Simulation summary

Crystal	Space group	System	Functional	Remark	Result
V_S near the interface of amorphous Al2O3 deposited on monolayer MoS2	-	1.5 Å into the monolayer MoS2 from interface 1, total charge 0, reaction: the S vacancy + H2 → 2 H on its cations	HISS	one path at one site in one model; a lower spin state wasn't relaxed; not checked against measurements	activation energy of the forward reaction 0.39 eV; backward barrier 0.91 eV
surface reaction CH2CHCCH2(ads) + O(ads) → CH2CHCCH(ads) + OH(ads) on Mo(110)	-	-	RPBE//rev-vdW-DF2	a lower path, on which other bonds change too, may exist	activation energy relative to the separately adsorbed reactants 1.63 eV
amorphous SiO2 after drying, with 1.4 free OH/nm² and exposed, strained Si centers	-	surface Si atom (bonded to 4 O, and to N of the adsorbate; 1.5 Å below the adsorbate-free surface's top heavy atom) beside intact adsorbed imidazole, adsorbate coverage of 0.69 per nm²	PBEsol ΔSCF on r2SCAN+rVV10 geometries	its lab check passed, but had no case like this; one small patch, and a learned potential made the glass; the surface is metastable, as it has a lower form	Si 2p3/2 core ionization energy (relative to the vacuum level of the surface with no adsorbate, calibrated using one experimental peak) 108.93 eV; ΔBE(Si 2p3/2) vs. the substrate peak 0.36 eV
La_Hf point defect in a-HfO2 sandwiched by Pt(111) contacts	-	2.6 Å from the electrode's outer plane at interface 1, at a site bonded to 6 O, 9.9×10¹³ per cm²	GGA-PBEsol	one site in one model; includes another atom's leaving its site	defect-to-electrode electron transfer (Bader charge analysis) -0.52; atoms-in-molecules (AIM) net charge on the lanthanum atom 2.02 e
SiC	P63mc	inversion domain boundary of the type IDB* on (11-20)	r2SCAN meta-GGA	-	dilatation normal to the fault plane 0.031 Å
gas-phase ion-pair formation e⁻ + GeF4(NCMe) → GeF3(NCMe)⁺ + F⁻ + e⁻	-	NCMe: acetonitrile	r2SCAN-D4//ωB97X-D3(BJ)	not checked against measurements	thermodynamic energy threshold E_thr at 0 K 8.68 eV
the third transition state in the aqueous cleavage of the Si-N bond of Si(NH2)2F-NH2 (a cluster model of silicon nitride) by OH⁻	-	3 further explicit waters, etchant at 1 mol/L, associative path; at this point: H transfer	ωB97M-V/SMD//B3LYP-D4	-	Si–N(leaving group) Wiberg bond index 0.79; IAO partial charge of the central Si 1.80 e; IAO atomic charge on the departing N atom -1.05 e
hydroxylated α-Al2O3(0001), with 15.3 bridging OH per nm²	-	band of the bend of OH bonded to two Al (the highest in wavenumber of 3 such; 5 modes per cell) at the reacting site before the step O-H* + MoCl5 → O-MoCl4* + HCl, 1.4 nm² cell	rev-vdW-DF2	such values missed their lab check in r2SCAN+rVV10	mean harmonic wavenumber weighted by IR intensity 916 cm⁻¹
removal of OH from gaseous ReO3(OH) to leave ReO3	-	-	B2GP-PLYP-D3(BJ)//ωB97X-D3(BJ)	not checked against measurements	dissociation energy at 0 K 4.71 eV
clean Al(111) surface	-	Cl atom (bonded to Ti, and to Al of the surface; one of 2 alike) of intact adsorbed TiCl4, adsorbate coverage of 0.91 per nm²	r2SCAN on r2SCAN+rVV10 geometries	-	initial-state Bader charge of Cl (no core hole) -0.79 e; Bader atomic charge q(Cl) in the core-hole final state, hole charge counted -0.12 e; Bader electrons gained by the adsorbate upon core-hole creation (overestimates the charge transfer) 0.55
clean (110)-oriented RuAl surface	-	Si atom (bonded to 2 H and 2 N, and to 2 Ru of the surface) of intact adsorbed SiH2(NMe2)2, adsorbate coverage of 1.00 per nm²	r2SCAN+rVV10	at best metastable, as a reacted form is lower	Si–H bond length 1.50 Å; Si–N bond length 1.90 Å; bond length between adsorbate Si and surface Ru 2.62 Å; Δz above the uppermost heavy atom of the adsorbate-free surface 2.3 Å
amorphous multicomponent oxide with In, Ga and Zn cations in a mole ratio of 1:1:4	-	O atom (bonded to 1 In and 3 Zn; 2.29 Å from the defect) at interstitial H (charge +1; as a hydroxyl; nearest metals Zn at 2.3 Å, Zn at 2.4 Å, Zn at 2.5 Å, Zn at 2.6 Å and In at 2.7 Å)	r2SCAN meta-GGA	not checked against measurements; a learned potential made the glass; without the cell's charged background, about 0.2 eV higher per unit of positive charge; with the core hole its sign may differ	ΔEB(O 1s, initial state) with respect to the pristine-film O average -0.25 eV; initial-state contribution to the O 1s binding energy shift, referenced to the same atom with no defect present 0.05 eV